First-principles data

[DFT (r2SCAN)] ErRu2Si2 (I4/mmm), (001) surface: electron work function = 2.58 eV
[DFT (r2SCAN)] Fe2NiPt (221) (P4/mmm): electron work function = 4.55 eV
[DFT (r2SCAN)] Ag5Au5Rb2 (120) (Pmmm): electron work function = 3.25 eV
[DFT (r2SCAN)] Ru4SnTa2Zn (102) (I41/amd): electron work function = 4.52 eV